* WCu2S5 in C2/m: r2SCAN average volume per atom 22 A^3/atom
* Sc2C3N6 in R-3c, at 2.5 gigapascals: HSE06 computed E_gap 4.7 eV
* Cu2GeSSe2 in Cmc21, [100]–[010] shear strain: +3.38%: r2SCAN energy relative to the unstrained structure 2.257 meV per atom, tangential stress 1.040 GPa
* VBa2O4 in I4/mmm: optB88-vdW DOS near EF (about ±0.2 eV) 0.427 states/eV per atom, spin polarisation of the electronic states near the Fermi level 86.20 %, maximum local spin moment 0.787 μ_B
* Mg2Sn3O8 in C2/m, on the lattice of Mg2Ru3O8: r2SCAN bulk modulus 212 GPa
* In5Ni2Zr in I4/mmm, (001)-plane biaxial strain: +0.5%: PBEsol+DMFT maximum long-time d-shell magnetic moment in the paramagnetic phase 0.040 μ_B, largest instantaneous d-shell magnetic moment 0.932 μ_B, quasiparticle mass enhancement 1.124
* FeAcKH6 in P3m1: PBEsol ρ 5.518 g/cm^3, mean NN distance 1.820 Å, unit cell dimension a 5.029 Å, lattice constant c 4.507 Å, average distance from the K site to its 9 nearest neighbors 2.616 Å
* PtNb7 in I4/mmm: PBEsol DOS near EF (about ±0.2 eV) 0.793 states/eV per atom
* ScYN2 in C2, (010)-plane biaxial strain: +2%: r2SCAN energy relative to the unstrained structure 12.90 meV per atom, average in-plane stress (tensile positive) 7.912 GPa
* CaB4O7 in Cmcm: DD-r2SCANH computed E_gap 10.4 eV
* TiIn3Sc3Se8 in R-3m: BEEF-vdW elastic stiffness coefficient c44 18.83 GPa, Hill-averaged Poisson ratio 0.230, polycrystalline longitudinal sound velocity 3.631 km/s, shear sound speed (polycrystalline) 2.149 km/s, θD from the mean sound velocity 235.6 K
* YCuGeS3 in P21/m: r2SCAN ΔEf -1.1 eV atom⁻¹